Simulation summary

With PET-MAD-S 1.6 (machine-learned potential), we obtain for Sc2TaNbN4 [P3m1] a volume of 11 Å³/atom.